compound & system & method & remark & result \\
\hline
brookite (TiO2)_16 cell with 1 O missing and 2 In occupying Ti positions & space group P1, fully optimized lattice, most stable atomic arrangement found & HSE06 on r2SCAN+rVV10 geometries & not checked against measurements; the brookite cell's phonons weren't tested & theoretical electronic band gap 4.16 eV \\
tetragonal (P42/nmc) phase of Hf0.75Zr0.25O2 doped with La on 12.5% of cation sites, with 3.12% of the O sites vacant for charge compensation & zero pressure, one Hf21Zr7La4O62 SQS & HSE06 on r2SCAN+rVV10 geometries & not checked against measurements; the tetragonal cell is distorted, and is tetragonal only on average; nearer to cubic than to tetragonal & theoretical electronic band gap (counting any defect levels) 5.64 eV \\
planar-constrained hexagonal h-Al0.75Sc0.25N doped with Zr on 6.25% of cation sites and charge-balanced by 2.08% cation vacancies & film constrained in plane to the (0001) net of the wurtzite phase, equibiaxial strain +3%, alloy modeled by one Al32Sc12Zr3N48 SQS & HSE06 on r2SCAN+rVV10 geometries & this method missed its lab check & theoretical electronic band gap (counting any defect levels) 2.74 eV \\
zinc blende Al0.67Sc0.33N with Zn on 4.17% of the cation sites and Si on 4.17% of the cation sites & stress-free, one quasi-random Al28Sc16Si2Zn2N48 cell & HSE06 on r2SCAN+rVV10 geometries & this method missed its lab check & theoretical electronic band gap (counting any defect levels) 3.33 eV \\
magnesium- and zirconium-codoped wurtzite AlN, with 16.7% and 16.7% of cation sites occupied, respectively & (0001) film, 0% biaxial strain, one Al32Mg8Zr8N48 SQS, lowest-barrier unconstrained switching path found, 48 f.u. & HSE06 on r2SCAN+rVV10 geometries & - & theoretical electronic band gap (at the transition state) 2.95 eV \\
ZrSSe stacked AbC BaC on a SnS2 layer, its Se side down and S side up (Se-Zr-S) & atomic planes listed from the bottom, A/B/C for anions, layers strained to share one in-plane unit cell & rev-vdW-DF2 with spin-orbit coupling & not checked against measurements & theoretical electronic band gap 0.35 eV \\
bilayer of WSiGeN4 (N-Ge-N-W-N-Si-N from the bottom) on WSiGeN4 (N-Si-N-W-N-Ge-N from the bottom) in AbBcBbA BcCaCcB stacking & bottom-up stacking notation, uppercase anions & DFT (LDA) & not checked against measurements & theoretical electronic band gap 1.47 eV \\
monoclinic P21/c ZrO2 with 6.25% cation-site La doping and 1.56% of O sites vacant for charge compensation & Zr30La2O63 SQS supercell, one configuration, matched to the polar phase's (111) plane at 0% biaxial strain, own lowest-energy orientation & HSE06 on r2SCAN+rVV10 geometries & not checked against measurements; the monoclinic phase is strongly distorted & theoretical electronic band gap (counting any defect levels) 4.90 eV \\
rutile TiO2 with 4 interstitial H and 1 Ti vacancy in 16 formula units & space group P1, fully optimized lattice, most stable atomic arrangement found & DFT-PBEsol & not checked against measurements; the rutile cell can't hold a distortion that may lower it & theoretical electronic band gap 1.96 eV \\
Nd:ZrO2 in the antipolar Pbca phase, 6.25 cation% Nd, with compensating V_O on 1.56% of O sites & Zr30Nd2O63 SQS supercell, one configuration, matched to the polar phase's (001) plane at +2% biaxial strain, own lowest-energy orientation & DFT-r2SCAN & not checked against measurements; 4f levels left out & theoretical electronic band gap (counting any defect levels) 4.02 eV \\
Ti-doped orthorhombic Pbcn Hf0.75Zr0.25O2 with 3.12% of cation sites doped & zero pressure, one Hf23Zr8TiO64 SQS & DFT-PBEsol & not checked against measurements & theoretical electronic band gap (counting any defect levels) 3.60 eV \\
NaCl-type AlN with 12.5% Li and 25% Si substitution on the cation sublattice & zero pressure, one Al30Si12Li6N48 SQS & DFT-PBEsol & the same calculation in HSE06 missed its lab check & theoretical electronic band gap (counting any defect levels) 2.90 eV \\
Ti-doped polar orthorhombic HfO2 (Pca2₁) with Ti on 12.5% of cation sites & Hf28Ti4O64 SQS supercell, one configuration, matched to the polar phase's (111) plane at 0% biaxial strain, own lowest-energy orientation & HSE06 on r2SCAN+rVV10 geometries & not checked against measurements & theoretical electronic band gap (counting any defect levels) 4.59 eV \\
magnesium- and silicon-codoped wurtzite AlN, with 16.7% and 16.7% of cation sites occupied, respectively & (0001)-oriented film at 0% epitaxial strain, biaxial, one Al32Mg8Si8N48 special quasirandom structure, uniform switching through the hexagonal layered (h-BN-type) phase & HSE06 on r2SCAN+rVV10 geometries & - & theoretical electronic band gap (at the transition state) 4.31 eV \\
NaCl-type Al0.67Sc0.33N with 2.08% Ca and 2.08% Ti substitution on the cation sublattice & zero pressure, one Al30Sc16TiCaN48 SQS & HSE06 on r2SCAN+rVV10 geometries & this method missed its lab check & theoretical electronic band gap (counting any defect levels) 2.09 eV \\
wurtzite AlN with P on 4.17% of the anion sites & stress-free, Al48P2N46 cell, lowest unconstrained path found for polarization reversal in 48 formula units & HSE06 on r2SCAN+rVV10 geometries & - & theoretical electronic band gap (at the transition state) 4.42 eV \\
zinc blende GaN with Sr on 12.5% of the cation sites and Hf on 12.5% of the cation sites & stress-free, one quasi-random Ga36Sr6Hf6N48 cell & HSE06 on r2SCAN+rVV10 geometries & this method missed its lab check & theoretical electronic band gap (counting any defect levels) 2.08 eV \\
wurtzite ZnO with Y on 8.33% of the cation sites and compensating vacancies on 4.17% of the cation sites & stress-free, one quasi-random Zn42Y4O48 cell & HSE06 on r2SCAN+rVV10 geometries & this method missed its lab check & theoretical electronic band gap (counting any defect levels) 2.65 eV \\
perovskite CaTiO3 with 4 Ca replaced by Sr and 4 Ti by Hf in a supercell of 8 formula units & one quasirandom arrangement, vanishing stress tensor, sp. gr. P1 & HSE06 on r2SCAN+rVV10 geometries & not checked against measurements & theoretical electronic band gap 4.26 eV \\
Ca:ZrO2 in the antipolar Pbca phase, 6.25 cation% Ca, with compensating V_O on 3.12% of O sites & Zr30Ca2O62 SQS supercell, one configuration, matched to the polar phase's (001) plane at 0% biaxial strain, own lowest-energy orientation & HSE06 on r2SCAN+rVV10 geometries & not checked against measurements & theoretical electronic band gap (counting any defect levels) 5.07 eV \\
rutile TiO2 with 1 substitutional Zn_Ti and 1 interstitial Zn in 16 formula units & most stable configuration found, cell and ions fully relaxed, Cm symmetry & r2SCAN+rVV10 & not checked against measurements; the rutile cell can't hold a distortion that may lower it & theoretical electronic band gap 2.16 eV \\
monoclinic P21/c HfO2 with 18.8% cation-site Eu doping and 4.69% of O sites vacant for charge compensation & zero pressure, one Hf26Eu6O61 SQS & DFT-HSE06 & not checked against measurements; 4f levels left out & theoretical electronic band gap (counting any defect levels) 5.42 eV \\
ZrO2:(Zn,W) in the polar Pca2₁ phase, on 6.25% and 6.25% of cation sites respectively & 0 GPa, one Zr28Zn2W2O64 quasirandom supercell, spatially uniform +P to −P switching, tetragonal pathway & HSE06 on r2SCAN+rVV10 geometries & - & theoretical electronic band gap (at the transition state) 4.22 eV \\
GaInTe3 monolayer, α-In2Se3 structure, tellurium-gallium-tellurium-indium-tellurium from the bottom & reversed polarity (4-fold metal at top), cell clamped to the polar one (4-fold metal at bottom) & DFT (LDA) & not checked against measurements; the reversed form is unstable & theoretical electronic band gap 0.20 eV \\